First-principles data

Formula & Space group & Case & Functional & Remark & Result \\
\hline
HfZrN2 & P4/mmm & - & revTPSS & - & electronic DOS in a window of about ±0.4 eV centered on the Fermi energy 0.319 states/eV per atom; ΔE$_{mix}$ vs. Fm-3m ZrN and Fm-3m HfN 3.922 meV/atom \\
Si$_2$CGe & #160 & - & GFN1-xTB (tight binding) & - & electronic DOS in a window of about ±0.4 eV centered on the Fermi energy 0.133 states/eV per atom \\
TaWS$_2$Se$_2$ & #156 & Bi substituting for Ta (Bi$_\text{Ta}$) (next to 3 S and 3 Se), site fraction 1/6 & PBE+D3(BJ) & - & electronic DOS in a window of about ±0.4 eV centered on the Fermi energy 0.313 states/eV per atom \\
NbW2CN2 & P3m1 & - & r²SCAN+rVV10 & - & electronic DOS in a window of about ±0.4 eV centered on the Fermi energy 0.279 states/eV per atom \\
B20 AuBe & - & - & PBE & doubtful & electronic DOS in a window of about ±0.4 eV centered on the Fermi energy 0.191 states/eV per atom \\
CaCu$_2$O$_3$ & #59 & neutral vacancy on the Cu sublattice (V$_\text{Cu}$), 24-atom simulation cell & LDA & doubtful: the average over energy may be far from the value at the Fermi level itself, and can even change the other way & electronic DOS in a window of about ±0.4 eV centered on the Fermi energy 0.296 states/eV per atom \\
Ga$_3$BP$_3$Sb & #25 & - & r2SCAN & - & electronic DOS in a window of about ±0.4 eV centered on the Fermi energy 0.045 states/eV per atom \\
HfZr3Al4N8 & P-3m1 & - & PBEsol & - & electronic DOS in a window of about ±0.4 eV centered on the Fermi energy 0.234 states/eV per atom \\
CuGaAl & #216 & neutral vacancy on the Cu sublattice (V$_\text{Cu}$), 24-atom simulation cell & PBE & - & electronic DOS in a window of about ±0.4 eV centered on the Fermi energy 0.310 states/eV per atom \\
PtNi$_3$Si$_4$ & #26 & - & PBE & - & electronic DOS in a window of about ±0.4 eV centered on the Fermi energy 0.277 states/eV per atom \\
AgPdAl$_2$ & #225 & Si substituting for Al (Si$_\text{Al}$), 25% Si doping & PBE & - & electronic DOS in a window of about ±0.4 eV centered on the Fermi energy 0.268 states/eV per atom \\
ordered Ti$_2$In$_{0.5}$Al$_{0.5}$C & #187 & S substituting for C (S$_\text{C}$), site fraction 1/8 & PBEsol & - & electronic DOS in a window of about ±0.4 eV centered on the Fermi energy 0.425 states/eV per atom \\
TiNbCo$_6$ & #123 & Ta substituting for Nb (Ta$_\text{Nb}$), site fraction 1/4 & PBEsol & - & electronic DOS in a window of about ±0.4 eV centered on the Fermi energy 1.272 states/eV per atom \\
ordered Zr$_{0.25}$Ti$_{0.75}$N & #221 & neutral vacancy on the Zr sublattice (V$_\text{Zr}$), 32-atom simulation cell & PBE & - & electronic DOS in a window of about ±0.4 eV centered on the Fermi energy 0.402 states/eV per atom \\
ZrWS$_4$ & #187 & In substituting for Zr (In$_\text{Zr}$), site fraction 1/4 & LDA & - & electronic DOS in a window of about ±0.4 eV centered on the Fermi energy 0.194 states/eV per atom \\
W$_2$MoCrN$_4$ & #156 & neutral Cr antisite on the Mo site (Cr$_\text{Mo}$), 32-atom simulation cell & PBE & - & electronic DOS in a window of about ±0.4 eV centered on the Fermi energy 0.540 states/eV per atom; cell spin magnetic moment 0.011 μ_B; highest spin magnetic moment among all atomic sites 0.013 μ_B \\